Simulation summary

| Compound | System | Theory | Remark | Energy relative to the polar orthorhombic Pca2_1 phase [meV per formula unit] |
|---|---|---|---|---|
| Y,Ti-codoped m-ZrO$_2$ (P21/c), 12.5% Y and 6.25% Ti per cation site, compensating V_O on 3.12% of O sites | stress-free, one quasi-random Zr26Y4Ti2O62 cell | r2SCAN+rVV10 | not checked against measurements; the polar phase is strongly distorted | -10.6 |
| Hf$_{0.5}$Zr$_{0.5}$O$_2$:V,N (P21/c monoclinic) with 12.5% cation-site V and 6.25% anion-site N | stress-free, one quasi-random Hf14Zr14V4O60N4 cell | r2SCAN+rVV10 | not checked against measurements | -24.7 |
| non-polar orthorhombic (Pbcn) HfO2 with Sc on 12.5% of the cation sites and compensating vacancies on 3.12% of the O sites | stress-free, one quasi-random Hf28Sc4O62 cell | GGA-PBEsol | not checked against measurements | 78.9 |
| Si-doped monoclinic HfO$_2$ (P21/c) with 3.12% of cation sites doped and uncompensated O vacancies on 1.56% of O sites | stress-free, one quasi-random Hf31SiO63 cell | HSE06 on r2SCAN+rVV10 geometries | not checked against measurements | -69.1 |
| HfO$_2$:Ta,N (P21/c monoclinic) with 6.25% cation-site Ta and 3.12% anion-site N | stress-free, one quasi-random Hf30Ta2O62N2 cell | DFT-LDA | not checked against measurements | -58.9 |
| Hf$_{0.5}$Zr$_{0.5}$O$_2$ in the tetragonal P42/nmc structure with Sc replacing 6.25% of the cations and F replacing 3.12% of the anions | stress-free, one quasi-random Hf15Zr15Sc2O62F2 cell | r2SCAN meta-GGA | the same calculation in r2SCAN+rVV10 missed its lab check | 58.7 |
| vacancy-compensated Ni-doped ZrO$_2$ (monoclinic, P21/c) with 9.38% Ni on cation sites and 4.69% vacancies on O sites | stress-free, one quasi-random Zr29Ni3O61 cell | r2SCAN meta-GGA | not checked against measurements | -32.5 |
| Er-doped antipolar orthorhombic Pbca HfO$_2$ with 12.5% Er on the cation sites and 3.12% charge-compensating O vacancies on the O sites | stress-free, one quasi-random Hf28Er4O62 cell | DFT-LDA | not checked against measurements | -3.0 |
| antipolar orthorhombic (Pbca) Hf0.5Zr0.5O2 with Sn on 6.25% of the cation sites | stress-free, one quasi-random Hf15Zr15Sn2O64 cell | GGA-PBEsol | not checked against measurements | -12.6 |
| vacancy-compensated Gd-doped HfO$_2$ (monoclinic, P21/c) with 6.25% Gd on cation sites and 1.56% vacancies on O sites | stress-free, one quasi-random Hf30Gd2O63 cell | r2SCAN meta-GGA | not checked against measurements | -48.5 |
| Y,Si-codoped m-HfO$_2$ (P21/c), 12.5% Y and 6.25% Si per cation site, compensating V_O on 3.12% of O sites | stress-free, one quasi-random Hf26Y4Si2O62 cell | r2SCAN meta-GGA | not checked against measurements; the polar phase is strongly distorted | -20.0 |
| HfO$_2$, tetragonal, S.G. P42/nmc, cation sites 3.12% Gd and 3.12% Ta | stress-free, one quasi-random Hf30GdTaO64 cell | r2SCAN+rVV10 | this method missed its lab check | 71.4 |